Calculated properties

At the RPBE//rev-vdW-DF2 level, the reaction Al(CH$_3$)$_3$* → Al(CH$_3$)$_2$* + CH$_3$* on Rh(111) precovered with 1.3 acac per nm² (1.57 nm² cell, acac: acetylacetonate) (remark: the clean surface's cell may differ in width; the top lies below the separated reactants or products) shows a transition-state destabilization relative to the clean surface, both energies referenced to the gas (positive = less stable) of 0.12 eV.

According to HSE06-D3(BJ)//r²SCAN+rVV10, the reaction O-H* + O-Y(MeCp)2* → (O)2Y(MeCp)* + MeCpH (later ligand exchange; following O-H* + Y(MeCp)3 → O-Y(MeCp)2* + MeCpH; the grafted Y is bonded to one O and one OH of the surface) on bixbyite-type Y$_2$O$_3$(111), hydroxylated, with a bridging OH density of 3.1 nm⁻² (calculated in a cell of 1.94 square nanometers) (remark: the initial surface has a lower form) has a calculated thin-slab band gap with surface states for the starting surface of 3.75 eV, a slab HOMO energy vs. vacuum before reaction of -5.37 eV and a pre-reaction slab LUMO (vs. vacuum) of -1.62 eV.

At the r2SCAN meta-GGA level, an O atom (bonded to 2 In and 1 Ga; to 3 In without the defect; 2.90 Å from the defect) at an O vacancy (charge +2; the missing O was bonded to 2 In and 2 Zn; nearest metals Zn at 2.2 Å, In at 2.2 Å, Zn at 2.6 Å, In at 2.6 Å and Ga at 3.3 Å) in amorphous In-Ga-Zn oxide (In:Ga:Zn = 5:1:6) (remark: not checked against measurements; a learned potential made the glass; without the cell's charged background, about 0.2 eV higher per unit of positive charge; with the core hole its sign may differ) shows an initial-state O 1s core-level binding energy shift relative to the O average in the defect-free film of 0.03 eV and an initial-state contribution to the O 1s binding energy shift, referenced to the same atom with no defect present of 0.55 eV.

According to RPBE ΔSCF on r²SCAN+rVV10 geometries, a C atom (bonded to H and 2 C, and to 3 Mo of the surface; one of 2 alike) of intact adsorbed NiCp2 on clean Mo(110) (coverage 0.89 × 10¹⁴ cm⁻²) (remark: its lab check passed, but had no case like this; partly dissociated, with a bond stretched by over 18%; at best metastable, as a reacted form is lower) has a C 1s binding energy (referenced to the Fermi level, calibrated to one measured line) of 284.48 eV.

At the r²SCAN + T-matrix and Boltzmann transport level, $\mathrm{Co_{Zn}}$ in OZn (neutral charge state, spin moment 3 μ$_B$, defect density 1×10²⁰ cm⁻³, orientationally averaged) (remark: this method missed its lab check; leaves out scattering by the defect's spin or reorientation; the change in the bonds probably reaches beyond the atoms calculated) shows a phonon thermal conductivity at room temperature with mean free paths limited to 20 nm by boundary scattering of 11.0 W/mK, a phonon thermal conductivity at room temperature with mean free paths limited to 100 nm by boundary scattering of 22.0 W/mK and a phonon thermal conductivity at room temperature with mean free paths limited to 1000 nm by boundary scattering of 36.3 W/mK.

According to BEEF-vdW on rev-vdW-DF2 geometries, an ordered monolayer of the phosphonic acid C12H11O3P (R-PO(OH)2 → RPO3H* + ½ H2, R = biphenyl-4-yl) on bare Au(111) (3.92 molecules per nm², 2 per cell) (remark: not checked against measurements; without the herringbone reconstruction) has a SAM formation energy per molecule vs the unfunctionalized surface and gas-phase precursor (negative if exothermic) of -0.44 eV and a WF of the uncoated surface of 5.39 eV.

At the rev-vdW-DF2 level, the γ-TiAl(110) slab with one Rh-for-Al substitution 2.7 Å from its Al-terminated surface (4-atom cell indexing) shows a Rh height above the topmost atoms of the clean surface of -2.80 Å, a distance of Rh from the ideal lattice position of 0.06 Å, a minimum Rh–Al interatomic distance of 2.70 Å, a minimum Rh–Ti interatomic distance of 2.80 Å, a q$_{Bader}$(Rh) of -2.21 e and a largest host-lattice atomic displacement u$_{max}$ of 0.08 Å.

According to DFT (PBEsol), Cl at the asymmetric 104° grain boundary (2 -3 5)/(-1 0 -1) in MnP-type NiSi (lowest arrangement found, 3.16 solute atoms per nm²) (remark: not checked against measurements; the solute changed the boundary's structure; counted from an added atom in the bulk, though it's lower there on a host's site; a lower structure may exist) has a segregation energy from an interstitial site in bulk NiSi (negative if bound) (mean per solute atom) of -4.33 eV.